Calculated properties

At the MACE-MPA-0 (machine-learned potential) level, intermetallic WRhPtNi (I-4m2) shows a C44 of 145.6 GPa, a ν_VRH of 0.312, a polycrystalline longitudinal elastic wave velocity vl of 5.372 km/s, a polycrystalline transverse sound velocity of 2.805 km/s and a ΘD (elastic) of 386.5 K.
At the MACE-MPA-0 (machine-learned potential) level, the (100) face of intermetallic In5Sn6 (C2/m) (9.1 Å film) shows a surface energy of 0.31 J m⁻².
According to DFT-r2SCAN, a neutral missing H atom in potassium hydride KH (Fm-3m) (32-atom cell) has an average outward displacement of the defect's nearest neighbors of 0.090 Å and a maximum host-atom displacement of 0.090 Å.
At the DFT-r2SCAN level, a (001)-cut slab of scandium selenide ScSe2 (about 10 Å thick, with S for the outermost Se) shows an IP of 5.77 eV.
According to DFT-r2SCAN, the (11-20) surface of TlCoBiCl6 (P312) (6.7 Å film) has a surface energy of 0.07 J m⁻².
At the OFR2 level, the (111) surface of Mg8SiSn3 (Pm-3m) (11.5 Å film) shows an electron affinity (EA) of 3.00 eV.
At the SCAN+rVV10 level, HfGeS (P4/nmm) shows a density of states within about 0.2 eV of the Fermi energy of 0.153 states/eV per atom.
According to DFT-PBEsol, intermetallic La3Rh2In3 (C2/m) (remark: without LO-TO splitting) has an ω_max(Γ) of 204 1/cm.
According to DFT-r2SCAN, Hf substituting for Au in A15 Ta3Au (1 in 8) has a density of states within about 0.4 eV of the Fermi energy of 0.993 states/eV per atom.
At the HISS level, the (110) surface of FeCo2Ni (P4mm) (7.0 Å film) shows a net magnetization of 1.95 μB/atom.
At the r2SCAN+rVV10 level, Ti3Cu2Pb3 (P-62m) shows a density of states within about 0.4 eV of the Fermi energy of 0.711 states/eV per atom.
According to DFT-r2SCAN, the (010) face of cadmium telluride CdTe (Pbca) (9.2 Å film) has an IP of 5.69 eV. Measurements on CdTe (F-43m) find an ionisation energy of 5.9 eV (photoemission threshold).
At the DFT-PBEsol level, Cu substituting for Ir in intermetallic Ru4Ir (R-3m) (1 in 7) shows a density of states within about 0.4 eV of the Fermi energy of 0.997 states/eV per atom.
According to DFT-r2SCAN, the (010) face of Ca2AlGeAs (P2_1/m) (4.2 Å film) has an IP of 3.44 eV.
At the DFT-HSE06 level, Mo substituting for Ti in Ti2ZnN MAX phase (1 in 16) shows a density of states within about 0.4 eV of the Fermi energy of 0.377 states/eV per atom.
According to DFT-PBEsol, ordered VSe0.25S0.75 (Pm) has a formation energy of -0.93 eV/atom.